{"compound": "monoclinic HfO2", "space_group": "P21/c", "system": "Al on Hf's site next to La on Hf's site, charge -1, spin 1/2, about C1 symmetry, nucleus: O with 1 Al at 1.87 Å, 1 O at 2.11 Å, 1 Hf at 2.13 Å and 1 La at 2.47 Å, with the most spin", "method": "HSE06", "remark": "this charge is never the stable one", "principal component of A(¹⁷O) with the smallest absolute value [MHz]": 8.25, "¹⁷O principal hyperfine coupling constant (middle by magnitude) [MHz]": 9.07, "¹⁷O HFC principal value A_ii (greatest in magnitude) [MHz]": -226, "core-polarisation term of the isotropic ¹⁷O HFCC [MHz]": 67.1}
{"compound": "α-Al2O3", "space_group": "R-3c", "system": "Ge on Al's site next to Mg on Al's site, charge -1, spin 1/2, about C3 symmetry, nucleus: O with 4 Al at 1.83 to 2.00 Å, 4.22 Å from the atom with the most spin, mean of 3 alike", "method": "HSE06", "remark": "this charge is never the stable one", "principal component of A(¹⁷O) with the smallest absolute value [MHz]": -5.46, "¹⁷O principal hyperfine coupling constant (middle by magnitude) [MHz]": -5.55, "¹⁷O HFC principal value A_ii (greatest in magnitude) [MHz]": -7.93, "core-polarisation term of the isotropic ¹⁷O HFCC [MHz]": 0.46}